crystal & space group & theory & result \\
\hline
trigonal Cs$_3$Bi$_2$I$_6$Cl$_3$ & P$\bar{3}$m1, #164 & r2SCAN+rVV10 & mean Bader atomic volume of cesium 42.1 Å^3; mean Bader atomic volume of bismuth 22.9 Å^3; mean Bader atomic volume of iodine 50.1 Å^3; mean Bader atomic volume of chlorine 36.3 Å^3 \\
orthorhombic Y$_5$ScAl$_6$ & Immm, #71 & DFT-r2SCAN & mean Bader atomic volume of yttrium 17.6 Å^3; mean Bader atomic volume of scandium 13.3 Å^3; mean Bader atomic volume of aluminum 28.4 Å^3 \\
monoclinic CsLiCoI₄ & P2₁/m & r2SCAN+U+rVV10 & mean Bader atomic volume of cesium 41.5 Å^3; mean Bader atomic volume of lithium 4.3 Å^3; mean Bader atomic volume of cobalt 15.1 Å^3; mean Bader atomic volume of iodine 51.5 Å^3 \\
rhombohedral RbCmPo$_2$ & R$\bar{3}$m, #166 & r2SCAN+rVV10 & mean Bader atomic volume of rubidium 30.4 Å^3; ⟨V$_{Bader}$⟩(Cm) 23.6 Å^3; mean Bader atomic volume of polonium 54.1 Å^3 \\
orthorhombic BaCuZn$_3$ & Cmcm, #63 & DFT-r2SCAN & mean Bader atomic volume of barium 25.7 Å^3; mean Bader atomic volume of copper 16.3 Å^3; mean Bader atomic volume of zinc 18.9 Å^3 \\
triclinic Li$_4$CrWPo$_2$O$_{12}$ & P1, #1 & DFT-r2SCAN & mean Bader atomic volume of lithium 3.0 Å^3; mean Bader atomic volume of chromium 6.3 Å^3; mean Bader atomic volume of tungsten 8.9 Å^3; mean Bader atomic volume of polonium 17.5 Å^3; mean Bader atomic volume of oxygen 14.1 Å^3 \\
Ni5Cu4 & I4/mmm & DFT-r2SCAN & mean Bader atomic volume of nickel 10.9 Å^3; mean Bader atomic volume of copper 10.8 Å^3 \\
trigonal CrMn$_2$ & P$\bar{3}$m1, #164 & DFT-r2SCAN & mean Bader atomic volume of chromium 14.4 Å^3; mean Bader atomic volume of manganese 14.6 Å^3 \\
rhombohedral Na$_2$LiAsBr$_6$ & R3, #146 & r2SCAN+rVV10 & mean Bader atomic volume of sodium 9.2 Å^3; mean Bader atomic volume of lithium 3.9 Å^3; mean Bader atomic volume of arsenic 15.9 Å^3; mean Bader atomic volume of bromine 39.4 Å^3 \\
orthorhombic NH$_3$BH$_3$ & Pmn2$_1$, #31 & r2SCAN+rVV10 & mean Bader atomic volume of nitrogen 14.3 Å^3; mean Bader atomic volume of hydrogen 7.2 Å^3; mean Bader atomic volume of boron 3.1 Å^3 \\
trigonal Li₂PdI₆ & P3̄1m & r2SCAN+rVV10 & mean Bader atomic volume of lithium 3.9 Å^3; mean Bader atomic volume of palladium 16.4 Å^3; mean Bader atomic volume of iodine 44.3 Å^3 \\
cubic Sr$_2$Ca$_6$Ru & Fm$\bar{3}$m, #225 & DFT-r2SCAN & mean Bader atomic volume of strontium 41.1 Å^3; mean Bader atomic volume of calcium 35.4 Å^3; mean Bader atomic volume of ruthenium 80.1 Å^3 \\